Computed values

single Pd adatom on clean NiAl(110) / transition-state theory on r2SCAN+rVV10 (remark: this method missed its lab check on barriers) / adatom hop rate per path along the easy diffusion direction at 25 °C: 1.1e+06 s⁻¹ / adatom hop rate per path along the easy diffusion direction at 100 °C: 2e+07 s⁻¹ / adatom hop rate per path along the easy diffusion direction at 250 °C: 5.5e+08 s⁻¹ / adatom hop rate per path along the easy diffusion direction at 400 °C: 3.5e+09 s⁻¹